rSCAN predicts that BaMg$_2$Cu$_2$ intermetallic in I4/mmm (remark: doubtful: it includes the strain energy of another functional's geometry) has a formation enthalpy of -0.01 eV per atom.

HISS gives Lu$_2$AsBi in R-3m (+2.4% biaxial strain in the (0001) plane, other dimensions held) a softest optical mode frequency at q = 0 (negative if unstable) of 76.30 1/cm.